methylated amorphous SiO₂ with 2.8 × 10¹⁴ Si-CH₃/cm² and 1.4 × 10¹⁴ OH/cm² (SiOCH model), H2 adsorbed on a full inhibitor layer of bis(dimethylamino)dimethylsilane (bound by SiMe2(NMe2)2 + H* → SiC4H12N* + C2H7N; 0.7 per nm²), cell footprint 1.45 nm², gas pressure set to 10 Pa
functional: transition-state theory on HSE06-D3(BJ)//r²SCAN+rVV10
remark: r2SCAN+rVV10 missed its lab check on layers' densities and losses; one patch of a glass that a learned potential made; the slab may have a lower form
log10 of the equilibrium fractional coverage by the intact molecule at 250 °C, ignoring reactions: -7.4

bare (100) face of TiN, TiCl4 adsorbed on a full inhibitor layer of bis(dimethylamino)dimethylsilane (bound by SiMe2(NMe2)2 → SiC4H12N* + C2H6N*; 1.1 per nm²), less one molecule per cell,, cell footprint 1.78 nm², gas pressure set to 10 Pa
functional: transition-state theory on rev-vdW-DF2//r²SCAN+rVV10
remark: not checked against measurements; its electronic state is in doubt; with estimated vibrations
log10 of the equilibrium fractional coverage by the intact molecule at 250 °C, ignoring reactions: 0.0

bare Cu(111), tetrakis(ethylmethylamido)hafnium adsorbed, 1.48 nm² cell, gas at 10 Pa
functional: transition-state theory on r²SCAN+rVV10
log10 of the equilibrium fractional coverage by the intact molecule at 250 °C, ignoring reactions: -0.2

amorphous Si3N4 with 4.3 NH2 and 4.3 NH per nm², MoCl5 adsorbed on a full inhibitor layer of 1,2,4-triazole (bound by triazole + NH2* → C2H2N3* + NH3; 3.4 per nm²), less one molecule per cell,, 1.16 nm² cell, gas at 10 Pa
functional: transition-state theory on r²SCAN+rVV10
remark: not checked against measurements; one patch of a glass that a learned potential made; the slab has a lower form; with estimated vibrations
log10 of the equilibrium fractional coverage by the intact molecule at 400 °C, ignoring reactions: -2.1

bare W(110), (cyclopentadienyl)tris(dimethylamido)hafnium adsorbed on a full inhibitor layer of benzenethiol (bound by PhSH → C6H5* + S* + ½ H2; 2.0 per nm²), less one molecule per cell,, 1.48 nm² cell, gas at 10 Pa
functional: transition-state theory on rev-vdW-DF2//r²SCAN+rVV10
remark: not checked against measurements; with estimated vibrations
log10 of the equilibrium fractional coverage by the intact molecule at 250 °C, ignoring reactions: -5.4

amorphous Al2O3 with 7.2 OH per nm², MoCl5 adsorbed on a full inhibitor layer of methanesulfonic acid (bound by MeSO3H + OH* → CH3SO3* + H2O; 3.6 per nm²), less one molecule per cell,, 1.11 nm² cell, gas at 10 Pa
functional: transition-state theory on rev-vdW-DF2//r²SCAN+rVV10
remark: not checked against measurements; one patch of a glass that a learned potential made; the adsorbed precursor has a lower state, perhaps behind a barrier; the slab has a lower form; with estimated vibrations
log10 of the equilibrium fractional coverage by the intact molecule at 400 °C, ignoring reactions: -6.6

bare Ru(0001), bis(ethylcyclopentadienyl)ruthenium adsorbed on a full inhibitor layer of bis(dimethylamino)dimethylsilane (bound by SiMe2(NMe2)2 → SiC6H17N2* + ½ H2; 1.9 per nm²), less one molecule per cell,, 1.57 nm² cell, gas at 10 Pa
functional: transition-state theory on r²SCAN+rVV10
remark: not checked against measurements; with estimated vibrations
log10 of the equilibrium fractional coverage by the intact molecule at 250 °C, ignoring reactions: -3.8

bare WC(0001), ending in W, H2 adsorbed, cell footprint 0.88 nm², gas pressure set to 10 Pa
functional: transition-state theory on optB88-vdW//r²SCAN+rVV10
remark: not checked against measurements
log10 of the equilibrium fractional coverage by the intact molecule at 250 °C, ignoring reactions: -6.2